{"compound": "LiYCu₂Ge₂", "space_group": "P3̄m1", "method": "r2SCAN", "incompressibility [GPa]": 93}
{"compound": "MnAuSn", "space_group": "F-43m", "method": "phonons alone in PBEsol, with the spins held in order, at 300 K", "phonon contribution to the electrical resistivity at 300 K [μΩ-cm]": 10.65}
{"compound": "Mg2CdO3", "space_group": "Immm", "method": "r2SCAN+rVV10", "magnetic moment [Bohr magnetons per atom]": 0.00}
{"compound": "Li₃UO₄", "space_group": "I4/mmm", "method": "Boltzmann equation in r2SCAN+U", "average frequency-normalised phonon broadening at 300 K at the r2SCAN+U level [%]": 29.1}
{"compound": "Hg3BeS4", "space_group": "I-42m", "method": "HSE06", "calculated smallest direct gap [eV]": 1.38}
{"compound": "ordered Ag₂Te₂.₅S₀.₅", "space_group": "Pmmn", "method": "r2SCAN", "density [g/cm³]": 6.54, "decomposition energy ΔEd (compound minus competing phases) [meV per atom]": 89, "cohesive energy of the solid [eV/atom]": 2.56, "density of states at the Fermi energy [per eV per atom]": 0.52}
{"compound": "Mn(SeO₃)₂", "space_group": "P2₁/c", "method": "r2SCAN, quasi-harmonic to first order", "αV/3 at 300 K (r2SCAN) [ppm/°C]": 9.4, "r²SCAN mean coefficient of linear thermal expansion (CLTE) between 300 and 1000 K [ppm/°C]": 11.2, "r2SCAN-calculated mean Grüneisen constant at 300 K": 0.48, "isochoric temperature derivative of pressure at 300 K from r2SCAN [MPa/K]": 1.03}
{"compound": "NiAuSn₂", "space_group": "P3̄m1", "method": "the Boltzmann equation for a metal (r2SCAN, scaled by Ziman's formula, with PBEsol's spin-orbit correction)", "Ziman resistivity ρe-ph at T = 77 K (r²SCAN plus SOC correction, if any) [μΩ-cm]": 2.28}
{"compound": "K2CdSnO4", "space_group": "C2", "method": "r2SCAN+rVV10", "incompressibility [GPa]": 43}
{"compound": "IrAuIn₄", "space_group": "P4/mmm", "method": "r2SCAN", "formation energy from the elements [eV/atom]": -0.32}
{"compound": "InO(OH)", "space_group": "Pmn2₁", "system": "(120) surface plane", "method": "r2SCAN+rVV10", "surface energy γ [J/m2]": 1.24}
{"compound": "PbY₂Te₄", "space_group": "C2/m", "method": "r2SCAN+rVV10", "density [g/cm³]": 5.91, "decomposition energy ΔEd (compound minus competing phases) [meV per atom]": 41, "cohesive energy of the solid [eV/atom]": 4.42}
{"compound": "Bi₄O₄Se₃", "space_group": "Cm", "method": "HSE06+D3", "formation energy from the elements [eV/atom]": -0.86}
{"compound": "Nd₂Rh₄Sn₃", "space_group": "Cmce", "method": "r2SCAN", "remark": "4f moments left out", "magnetic moment [Bohr magnetons per atom]": 0.00}
{"compound": "ZrTaC₂", "space_group": "P4/mmm", "method": "anisotropic Eliashberg theory in r2SCAN", "anisotropic Migdal–Eliashberg critical temperature Tc calculated with r²SCAN [K]": 7.1}
{"compound": "spinel MnGa₂O₄", "method": "Boltzmann equation in r2SCAN+U", "proportion of κ_lat due to intermode phonon tunnelling at 300 K (Boltzmann transport, r²SCAN+U) [%]": 3.54, "mean relative phonon linewidth at 300 K (BTE, r2SCAN+U) [%]": 1.81}